DFT results

[DD-PBE0] an O vacancy holding one H in amorphous InGaZnO4 of low density (5.53 g/cm³), mean over sites, Fermi level at the conduction band minimum, against ½O2 and ½H2 (remark: a learned potential made the glass; not checked against measurements; some of its traps are shallow in r2SCAN, and may ionise in a larger cell): formation energy in charge state -1 = 3.62 eV
[RPBE//rev-vdW-DF2] CH adsorbed on Ru(0001) precovered with 3.9 CO per nm², 1.02 nm² cell (remark: the same calculation in rev-vdW-DF2 missed its lab check on clean surfaces): E_f (vs. CH₄(g), H₂(g)) = 1.06 eV, ΔΔE_ads vs. clean surface (positive = weaker binding) = 0.19 eV
[RPBE//rev-vdW-DF2] BH₂(ads) on Mo(321) (remark: the same calculation in rev-vdW-DF2 missed its lab check): E_f (vs. BH₃(g), H₂(g)) = -2.30 eV